crystal & symmetry & functional & result \\
\hline
Ba₂InGa₃ & Fmmm & r2SCAN & mean Bader basin volume (Ba) 30.6 Å³; mean Bader basin volume (In) 34.8 Å³; mean Bader basin volume (Ga) 29.6 Å³ \\
Sc₃Ru₂Ir & P4/mmm & r2SCAN & mean Bader basin volume (Sc) 9.8 Å³; mean Bader basin volume (Ru) 22.3 Å³; mean Bader basin volume (Ir) 24.0 Å³ \\
Ag3Cd4 & Immm & r2SCAN & mean Bader basin volume (Ag) 19.3 Å³; mean Bader basin volume (Cd) 18.8 Å³ \\
Na2Mn3Br6Cl2 & R-3m & r2SCAN+U+rVV10 & mean Bader basin volume (Na) 9.9 Å³; mean Bader basin volume (Mn) 12.0 Å³; mean Bader basin volume (Br) 36.9 Å³; mean Bader basin volume (Cl) 31.0 Å³ \\
Cs₄Y₃UTe₈ & R3̄m & r2SCAN+rVV10 & mean Bader basin volume (Cs) 40.1 Å³; mean Bader basin volume (Y) 16.9 Å³; mean Bader basin volume (U) 24.5 Å³; mean Bader basin volume (Te) 49.6 Å³ \\
La₅Pt₂Si₂ & Cmce & r2SCAN & mean Bader basin volume (La) 23.7 Å³; mean Bader basin volume (Pt) 34.1 Å³; mean Bader basin volume (Si) 29.5 Å³ \\
Y₂PtCu & P2₁/m & r2SCAN & mean Bader basin volume (Y) 16.4 Å³; mean Bader basin volume (Pt) 31.7 Å³; mean Bader basin volume (Cu) 23.1 Å³ \\
Rb₃Zn₂MnF₉ & P3̄m1 & r2SCAN+U & mean Bader basin volume (Rb) 22.0 Å³; mean Bader basin volume (Zn) 8.6 Å³; mean Bader basin volume (Mn) 9.7 Å³; mean Bader basin volume (F) 13.5 Å³ \\
Ag₅TeO₆ & C2/m & r2SCAN & mean Bader basin volume (Ag) 17.1 Å³; mean Bader basin volume (Te) 8.8 Å³; mean Bader basin volume (O) 11.4 Å³ \\
Mg₃Ga₂Se₆ & R3 & r2SCAN+rVV10 & mean Bader basin volume (Mg) 6.7 Å³; mean Bader basin volume (Ga) 14.8 Å³; mean Bader basin volume (Se) 39.5 Å³ \\
Ra₂SrRuO₆ & Fm3̄m & r2SCAN & mean Bader basin volume (Ra) 26.7 Å³; mean Bader basin volume (Sr) 14.9 Å³; mean Bader basin volume (Ru) 9.1 Å³; mean Bader basin volume (O) 13.8 Å³ \\
Rb₃TlI₄ & I4/mmm & r2SCAN+rVV10 & mean Bader basin volume (Rb) 30.2 Å³; mean Bader basin volume (Tl) 36.2 Å³; mean Bader basin volume (I) 60.9 Å³ \\